DFT results

hybrid DFT (HSE06) predicts that monoclinic ZnSnP2 (zinc tin diphosphide) [Cm, monoclinic] has a theoretical electronic band gap of 1.20 eV. Experiment gives ZnSnP2 (I-42d) a band gap of 1.66 eV.

DFT (r2SCAN) gives a (100)-oriented surface of tetragonal Fe4N3 [I4/mmm, tetragonal] an electron work function of 4.10 eV.

DFT (r2SCAN) predicts that cubic MgSc2O4 [Fd-3m, cubic] has a bulk elastic modulus of 156 GPa.

DFT (r2SCAN) gives monoclinic Ni7Pd2B8 [C2/m, monoclinic] a ρ_calc of 8.05 g/cm³, a formation energy ΔE_cp relative to the most competing phases of 39 meV atom⁻¹, a cohesive energy E_c of 5.53 eV per atom and a density of states at the Fermi level of 0.27 per eV per atom.

DFT (r2SCAN) gives cubic W7CuC8 [Fm-3m, cubic] (no spin) a V/N of 10.3 Å3/atom.

r2SCAN+rVV10 predicts that orthorhombic Cu(N2)(AsF6) [P2_12_12_1, orthorhombic] has a magnetic moment per atom of 0.00 μB/atom.

DFT (r2SCAN) gives triclinic Ca7Pb2Ge7F48 [P1, triclinic] a modulus of rigidity of 15 GPa and an elastic modulus (E) of 33 GPa.

DFT (r2SCAN) predicts that Tl2Hf2O5 [P-1] has a ρ_calc of 9.47 g/cm³, a formation energy ΔE_cp relative to the most competing phases of 92 meV atom⁻¹ and a cohesive energy E_c of 6.14 eV per atom.

DFT (r2SCAN) gives Mn4VN5 [I4/mmm] a ρ_calc of 6.17 g/cm³, a formation energy ΔE_cp relative to the most competing phases of 36 meV atom⁻¹, a cohesive energy E_c of 4.86 eV per atom and a density of states at the Fermi level of 0.33 per eV per atom.

r2SCAN+U gives orthorhombic KMnO(PO4) [Pna2_1, orthorhombic] a V/N of 12.5 Å3/atom.

hybrid DFT (HSE06) gives Tl2Ba2Te3 [I213] a theoretical smallest direct gap of 2.09 eV.

TDDFT on the F centre (PBE0, in an embedded cluster) predicts that tetragonal ordered Li2Te0.75S0.25 [I4/mmm, tetragonal] has a mean F-center absorption energy (TDDFT) of 2.32 eV, a position of the lowest-energy component of the F-center band from time-dependent DFT of 2.10 eV and an energy splitting ΔE of the F center's optical absorption band in TDDFT of 0.65 eV.

r2SCAN+rVV10 predicts that cubic ordered In0.75Al0.25As [P-43m, cubic] has a ρ_calc of 5.23 g/cm³, a formation energy ΔE_cp relative to the most competing phases of 8 meV atom⁻¹ and a cohesive energy E_c of 3.41 eV per atom.

r2SCAN+rVV10 gives MgF2 [I41/amd] a magnetic moment per atom of 0.00 μB/atom.

rev-vdW-DF2 gives Al8O7Cl8 [Cmm2] an E_form of -2.36 eV per atom.

DFT (r2SCAN) gives monoclinic Gd5Ru2O12 [C2/m, monoclinic] a largest atom-resolved magnetic moment of 6.86 Bohr magnetons, a magnetic polarization J of 0.00 T and an energy of the lowest non-ferromagnetic order relative to the ferromagnetic state of -11 meV per magnetic atom.